At the r2SCAN level, Hf3Zr3NiBi2 (No. 189) shows a real part of the dielectric function at 633 nm of 2.4 and an ε″(633 nm) of 18.